First-principles data

At the GGA-PBEsol level, InGaAl2P4 (P3m1) (+3% biaxial strain in the (0001) plane) (remark: without LO-TO splitting) shows a maximum zone-center phonon frequency (no LO-TO splitting) of 426 cm^-1.